Calculated properties

| Crystal | Space group | Functional | Magnetisation μ0M [T] | Spin polarisation P(EF) [%] |
|---|---|---|---|---|
| ZrMnRhIr | F-43m | DFT (r2SCAN) | 0.91 | 54 |